First-principles data

We ran DFT-r2SCAN on the Σ3 (112)[1-10] symmetric tilt grain boundary in fcc Ag (remark: this method missed its lab check; a lower structure may exist) and found that its interfacial energy of the grain boundary is 0.365 J/m2 and its areal excess volume is 0.14 Å.
When the symmetrical tilt grain boundary (10-13)[1-210] in hcp ruthenium is calculated with RPBE (remark: the same calculation in r2SCAN missed its lab check), the specific grain boundary energy is 0.698 J/m2.
We ran DFT-PBEsol on the Σ85 (760)[001] symmetric tilt grain boundary in fcc Ir (remark: the same calculation in r2SCAN missed its lab check; a lower structure may exist; may depend on the cell's size) and found that its specific grain boundary energy is 1.524 J/m2.
When the Σ21 (111) twist grain boundary in fcc Al is calculated with DFT-r2SCAN (remark: this method missed its lab check), the interfacial energy of the grain boundary is 0.324 J/m2 and the areal excess volume is 0.17 Å.
When the asymmetric 52.2° grain boundary (3 -4 0)/(2 -11 10) (Σ75) in CsCl-type NiAl is calculated with DFT-PBEsol (remark: not checked against measurements; may depend on the cell's size), the interfacial energy of the grain boundary is 1.22 J/m2.
We ran RPBE on the Σ65 (740)[001] symmetric tilt grain boundary in fcc Cu (remark: the same calculation in r2SCAN missed its lab check) and found that its specific grain boundary energy is 0.783 J/m2.
We ran DFT-PBEsol on the (031)-oriented twin boundary within monoclinic HfO2 (remark: not checked against measurements) and found that its specific grain boundary energy is 1.556 J/m2.
We ran DFT-PBEsol on the asymmetric 24.7° tilt grain boundary about [110], (-6 6 5)/(-7 7 1) in bcc Mo (remark: not checked against measurements) and found that its interfacial energy of the grain boundary is 2.03 J/m2.
When the Σ5 (210)[001] symmetric tilt grain boundary in rutile TiO2 is calculated with DFT-PBEsol (remark: not checked against measurements; may depend on the cell's size; a lower structure may exist), the specific grain boundary energy is 0.693 J/m2.
We ran DFT-r2SCAN on the asymmetric 50.1° grain boundary (2 -3 0)/(-2 8 -7) (Σ39) in CsCl-type IrAl (remark: not checked against measurements) and found that its interfacial energy of the grain boundary is 1.63 J/m2.
When the BCC W asymmetric tilt GB (Σ3, GB planes (22-1)/(001), tilt axis [1-10]) is calculated with RPBE (remark: the same calculation in r2SCAN missed its lab check), the specific grain boundary energy is 1.569 J/m2.
When the Σ75 (7-51)[11-2] symmetric tilt grain boundary in rock-salt TaC is calculated with RPBE (remark: not checked against measurements; a lower structure may exist; may depend on the cell's size), the specific grain boundary energy is 2.149 J/m2.
When the Σ77 (8-23)[11-2] symmetric tilt grain boundary in fcc Rh is calculated with DFT-r2SCAN (remark: this method missed its lab check; a lower structure may exist), the interfacial energy of the grain boundary is 1.426 J/m2 and the areal excess volume is 0.30 Å.
We ran DFT-PBEsol on the (31-42) twin in WC-type TaN (remark: not checked against measurements; a lower structure may exist) and found that its specific grain boundary energy is 3.235 J/m2.
When the asymmetric 43.2° grain boundary (5 -8 4)/(-10 -2 1) (Σ35) in L12 Al3Lu is calculated with DFT-r2SCAN (remark: not checked against measurements), the interfacial energy of the grain boundary is 1.02 J/m2.
When the Σ7 (321)[-111] symmetric tilt grain boundary in rock-salt ZrN is calculated with DFT-r2SCAN (remark: not checked against measurements), the interfacial energy of the grain boundary is 2.293 J/m2 and the areal excess volume is 0.49 Å.
We ran DFT-r2SCAN on the Σ41 (443)[1-10] symmetric tilt grain boundary in CsCl-type RuAl (remark: not checked against measurements) and found that its interfacial energy of the grain boundary is 1.522 J/m2 and its areal excess volume is 0.32 Å.
When the Σ33 (714)[11-2] symmetric tilt grain boundary in bcc Ta is calculated with DFT-r2SCAN (remark: this method missed its lab check), the interfacial energy of the grain boundary is 1.408 J/m2 and the areal excess volume is 0.26 Å.
When the asymmetric 85° grain boundary (3 2 -5)/(-2 1 -13) in D023 Al3Zr is calculated with DFT-r2SCAN (remark: not checked against measurements), the interfacial energy of the grain boundary is 1.22 J/m2.
When the Σ19 (532)[-111] symmetric tilt grain boundary in rock-salt TiN is calculated with RPBE (remark: not checked against measurements), the specific grain boundary energy is 2.219 J/m2.
We ran RPBE on the (011) twin in MnP-type NiSi (remark: not checked against measurements) and found that its specific grain boundary energy is 0.230 J/m2.
We ran DFT-r2SCAN on the Σ7 (312) twin boundary in B20 CoSi (remark: not checked against measurements) and found that its interfacial energy of the grain boundary is 1.259 J/m2 and its areal excess volume is 0.17 Å.
We ran DFT-HSE06 on the Σ29 (730)[001] symmetric tilt grain boundary in diamond-cubic Si (remark: not checked against measurements) and found that its specific grain boundary energy is 0.550 J/m2.
When the Σ19 (331)[1-10] symmetric tilt grain boundary in CsCl-type RhAl is calculated with RPBE (remark: not checked against measurements), the specific grain boundary energy is 1.444 J/m2.